DFT results

Task: estimate the PBE+D3(BJ) result for a 2D sheet of Al₄TeSe₂S (+4% in-plane uniaxial strain perpendicular to the shortest lattice vector) (remark: doubtful).
Answer: CBM depth below vacuum 3.9 eV

Q: What does DFT-PBEsol give for LaYAl2O6 (R32) (+1.2% uniaxial strain along [11-20])?
A: The longitudinal stress in uniaxial tension (+) or compression (−) is 3.795 GPa.

Q: What does PET-MAD-S 1.6 (machine-learned potential) give for Nb₄Ta₂AsP₅ (Cm, #8) (-1% [010] uniaxial strain)?
A: The mean atomic volume is 16 Å³ per atom.

Q: What does DFT-PBEsol give for zinc germanium arsenide (R3m, #160)?
A: The near-Fermi-level density of states (DOS, window half-width ≈ 0.2 eV) is 0.170 states/eV per atom and the average electron speed at the Fermi level is 4.215 10⁵ m/s.

Q: What does revPBE give for Ta₄Ge₃ (C2/m, #12)?
A: The mean atomic volume is 18 Å³ per atom.

Q: What does MACE-MPA-0 (machine-learned potential) give for AlScN₂ (P3m1, #156)?
A: The elastic stiffness constant C44 is 50.17 GPa, the ν_VRH is 0.340, the polycrystalline P-wave velocity is 8.487 km/s, the polycrystalline transverse sound velocity is 4.176 km/s and the elastic-constant Debye temperature TD is 601.6 K.

Q: What does PET-OMAD-S (machine-learned potential) give for Ag₂SrSi₂ (I4/mmm, #139) (+2% (001) biaxial strain, out-of-plane dimension fixed)?
A: The frequency of the lowest Γ-point optical mode (negative values denote imaginary frequencies) is 76.92 cm^-1.

Task: estimate the HSE06@PBE result for WMo3S3Se5 (P3m1) (+0.8% biaxial strain in the (0001) plane).
Answer: theoretical minimum direct band gap 1.980 eV

Q: What does RPBE give for Na6PBi (P-6m2) (+2.25% biaxial strain in the (0001) plane)?
A: The mean atomic volume is 30 Å³ per atom.

Q: What does PET-OMAD-S (machine-learned potential) give for PbSnS₄ (I4̄, #82)?
A: The shear modulus (VRH average) is 8.40 GPa, the Young's modulus E in the Hill approximation is 20.91 GPa, the elastic stiffness constant C11 is 20.87 GPa, the elastic stiffness constant C12 is 3.68 GPa, the elastic stiffness constant C13 is 16.60 GPa and the elastic stiffness constant C33 is 33.00 GPa.

Q: What does PBE+D3(BJ) give for CdI2-type platinum diselenide (-1% [0001] uniaxial strain) (remark: without LO-TO splitting)?
A: The highest phonon wavenumber at q = 0 (without LO–TO splitting) is 216 cm^-1.

Q: What does revPBE+D3(BJ) give for Al₂GaBN₄ (Pm, #6) (pressure: 3 GPa)?
A: The theoretical energy band gap is 3.3 eV.

Task: estimate the vdW-DF2 result for Zr2Mo5CrN8 (P2/m) (at 6 GPa).
Answer: near-Fermi-level density of states (DOS, window half-width ≈ 0.4 eV) 0.524 states/eV per atom

Task: estimate the MACE-MPA-0 (machine-learned potential) result for ScLaB₄C₄ (P4/m, #83) (remark: without LO-TO splitting).
Answer: highest phonon wavenumber at q = 0 (without LO–TO splitting) 1365 cm^-1

Q: What does SevenNet-0 (machine-learned potential) give for SmB₅P (P4mm, #99) (+1.2% [001] uniaxial strain)?
A: The energy relative to the unstrained structure is 0.135 meV per atom and the longitudinal stress in uniaxial tension (+) or compression (−) is 0.336 GPa.

Task: estimate the DFT-PBEsol result for FeB-type hafnium monosilicide (Pnma, #62) (+0.5% (001) biaxial strain).
Answer: theoretical energy band gap 0.0 eV